Calculated properties

crystal & system & method & remark & lowest principal value of the saddle's elastic dipole less the ground state's orientation average (positive if it expands the crystal) [eV] & middle principal value of the saddle's elastic dipole less the ground state's orientation average (positive if it expands the crystal) [eV] & highest principal value of the saddle's elastic dipole less the ground state's orientation average (positive if it expands the crystal) [eV] \\
\hline
rock-salt magnesium oxide & indium interstitial migration, path: the lowest for long-range travel, charge +1 & r2SCAN & a rival form or path lies close; not checked against measurements & -11.6 & 6.6 & 14.8 \\
c-boron nitride & copper interstitial migration, path: the lowest for long-range travel, charge +1 & HSE06 & not checked against measurements & -16.8 & -9.6 & 16.6 \\